Simulation summary

1. α-quartz silicon dioxide [P3221], Sn on the Si site next to a F interstitial defect (Sn_Si–F_i), charge -1: DFT (r2SCAN) Bader charge of O (mean over 2 atoms 2.1 Å from the defect's centre) -1.45 e, Bader charge of O (one atom 2.3 Å from the defect's centre) -1.47 e, Bader charge of Si (one atom 2.7 Å from the defect's centre) 3.21 e, Bader charge of Si (one atom 3.0 Å from the defect's centre) 3.22 e, Bader charge of O (one atom 3.0 Å from the defect's centre, the lower in value of 2 sorts there) -1.62 e, Bader charge of O (one atom 3.0 Å from the defect's centre, the higher in value of 2 sorts there) -1.47 e
2. hydroxylated α-Al2O3(0001), with 15.3 bridging OH per nm², surface O atom (bonded to 2 H and 2 Al; donating an H bond to Cl, donating an H bond to O; level with the adsorbate-free surface's top heavy atom) beside intact adsorbed Si2Cl6, coverage 0.73 per nm²: r2SCAN on r2SCAN+rVV10 geometries (remark: partly dissociated, with a bond stretched by over 18%; a bond of the surface opens) Bader charge of O (ground state) -1.49 e, Bader charge of O (with the core hole, counting its charge) -0.96 e
3. monoclinic hafnium dioxide [P21/c], Au interstitial defect (Au_i), charge +1: DFT (r2SCAN) Bader charge of O (one atom 4.5 Å from the defect's centre) -1.34 e
4. amorphous InGaZnO4 bearing 6.9 OH groups per square nanometer, surface O atom (bonded to Ga, and to Si of the adsorbate; 0.6 Å below the adsorbate-free surface's top heavy atom) beside the adsorbed product of the step O-H* + Si(OEt)4 → O-Si(OEt)3* + EtOH, coverage 0.86 per nm²: r2SCAN on r2SCAN+rVV10 geometries (remark: one small patch, and a learned potential made the glass; the surface is metastable, as it has a lower form; the product may have lower forms) Bader charge of O (ground state) -1.49 e, Bader charge of O (with the core hole, counting its charge) -0.85 e